First-principles data

Task: estimate the a calculation of the electrons' pair interaction (RPA screening on LDA's bands, with Morel-Anderson retardation) result for Pt3ScB (Cmm2).
Answer: Coulomb repulsion μ* for phonons of 25 meV 0.07